Simulation summary

Within r2SCAN with HSE06 band edges, a V_Be center in AsBePSi (Cc) (in the growth that favours it most) (remark: further charges may be stable) is found to have an E_f(q = +2, E_F = E_VBM) of 2.42 eV, an E_f(q = +1, E_F = E_VBM) of 2.85 eV, an E_f(q = 0, E_F = E_VBM) of 2.94 eV, an E_f(q = -1, E_F = E_VBM) of 3.21 eV and an E_f(q = -2, E_F = E_VBM) of 3.96 eV.
Within r2SCAN with HSE06 band edges, a Cl_O center in H₂O₂PRb (Pnma) (in equilibrium with the phases into which the crystal would decompose) is found to have an E_f(q = +1, E_F = E_VBM) of -1.04 eV, an E_f(q = 0, E_F = E_VBM) of 2.57 eV and an E_f(q = -1, E_F = E_VBM) of 6.21 eV.